Computed values

With hybrid DFT (HSE06), we obtain for orthorhombic Cr1 Hf1 N4 V1 Zr1 (Pmm2) a density of states within about 0.4 eV of the Fermi level of 0.127 states/eV per atom, a spin polarisation near the Fermi level of -38.82 %, a shear modulus (Hill average) of 172.4 GPa, a Young's modulus (Hill average) of 416.8 GPa, a highest zone-centre vibration of the computed cell of 607.6 cm⁻¹ and a largest spin moment on one atom of 2.602 μB.